First-principles data

crystal; system; functional; remark; quadrupole coupling C_Q of ¹⁷O [MHz]
amorphous Ga-Zn mixed oxide with a molar Ga-to-Zn ratio of 5:1; "O atom (bonded to 2 Ga and 2 Zn; 3.53 Å from the defect) at interstitial H (charge -1; as a hydroxyl; nearest metals Zn at 2.5 Å, Ga at 2.5 Å, Ga at 2.6 Å, Ga at 2.6 Å and Ga at 2.8 Å)"; HSE06 on r²SCAN geometries; "such values missed their lab check; a learned potential made the glass; metals trap two of the electrons"; 2.03